Computed values

The (001) surface plane of CaSr₄O₅ [I4/m] (d_slab = 5.1 Å) was studied in r2SCAN, where its ionization potential equals 3.60 eV.
Measurements on undoped SnZnO3 (R3c) find a band gap of 3.4 eV. Within HISS, the Na_{Sn} defect in LN-type SnZnO₃ (12.5% Na substitution) (remark: doubtful) is found to have a calculated widest gap near the Fermi level of 2.605 eV.
Within PBEsol+SOC, the (110) surface plane of Heusler AlCo₂Ta (d_slab = 4.2 Å) is found to have a work function of 4.55 eV.
W₄Ta₂CN₅ [P3m1] was studied in vdW-DF2, where its formation energy equals -0.39 eV per atom.
Within HSE12s, the Cu_{Pt} defect in a sheet of PdPtTe₃S (1/4 substitution) is found to have a density of states within about 0.4 eV of the Fermi level of 0.305 states/eV per atom.
The neutral V_{Te} defect (site 1 of 2) in Sc₈Si₃Te₄Se [R3̄m] (periodic cell with 32 atoms) was studied in HSE06, where its density of states within about 0.4 eV of the Fermi level equals 0.312 states/eV per atom.
The W_{Nb} defect in CrSi2-type NbGe₂ (1/9 substitution) was studied in HSE06, where its substitution energy equals 1.57 eV.
Within r2SCAN, the neutral V_{Sc} defect (next to 2 C and 1 N) in Sc₈C₃N [R3̄m] (periodic cell with 24 atoms) is found to have a density of states within about 0.4 eV of the Fermi level of 0.621 states/eV per atom.
In₅BAs₆ [Pm] was studied in LDA, where its calculated band gap equals 0.00 eV.
Within HSE06, the (111) surface plane of Zn₂Ni₆N [Fm3̄m] (d_slab = 4.2 Å) is found to have a calculated band gap of 0.00 eV.
Within r2SCAN, the (112̄0) surface plane of AlGa₄N₂As₃ [R3m] (d_slab = 5.5 Å) is found to have a calculated smallest direct gap of 0.925 eV.
Within MACE-MPA-0 (machine-learned potential), Sr substituting for La in La2RhPt3Si4 [C222] (1 in 6) is found to have a substitution energy of 1.07 eV.
Within HSE06, RhAsSe [P2₁3] is found to have a longitudinal speed of sound in a polycrystal of 5.867 km/s, a transverse speed of sound in a polycrystal of 3.462 km/s and an elastic Debye temperature of 440.8 K.
Within HSE06, Ga₃Cu₂Zr₂ [P2₁/m] is found to have a density of states within about 0.4 eV of the Fermi level of 0.262 states/eV per atom.
The Ti_{Nb} defect in anti-NiAs-type NbN (1/18 substitution) was studied in r2SCAN, where its substitution energy equals -1.04 eV.
Within PBEsol, La₃Sr₃Na₃O₂F₁₆ [P1] (pair in the far arrangement) is found to have a net spin moment of the cell of 2 μB and a largest spin moment on one atom of 0.870 μB.
CoCa₂C₂N₂ [Ibam] was studied in r2SCAN, where its lattice constant a equals 7.292 Å, its lattice constant b equals 9.787 Å and its lattice constant c equals 4.904 Å.
Within HSE12s, the (110) surface plane of PbCO₂Cl [C2/m] (d_slab = 12.4 Å) is found to have an ionization potential of 7.66 eV.
The (100) surface plane of Ni₃PtFe₃Mn [Imm2] (d_slab = 8.9 Å) was studied in r2SCAN, where its work function equals 4.50 eV.
GaAg₂BO₄ [I4̄] was studied in PBEsol, where its lattice constant a equals 4.845 Å, its lattice constant c equals 7.585 Å, its density equals 6.721 g/cm³, its mean distance to the nearest neighbour equals 1.750 Å and its mean distance from Ag to its 4 nearest neighbours equals 2.358 Å.
Within PET-OMat-S (machine-learned potential), Zn substituting for Pd in SrPd4In6 [I-42m] (1 in 12) is found to have a substitution energy of 1.08 eV.
Within vdW-DF-cx, a neutral Y vacancy in YFe2GeP [I4mm] (25-atom cell) (remark: doubtful: the average over energy may be far from the value at the Fermi level itself, and can even change the other way) is found to have a density of states within about 0.4 eV of the Fermi level of 0.766 states/eV per atom.
Within r2SCAN+D3(BJ), the (100) surface plane of Sc₄GeO₈ [C2/m] (d_slab = 10.1 Å) (remark: doubtful: it includes the strain energy of another functional's geometry) is found to have a surface energy of 1.47 J/m².
Within LDA, SnAg₄Se₅ [I4/m] (remark: doubtful: it includes the strain energy of another functional's geometry) is found to have a formation energy of -0.09 eV per atom.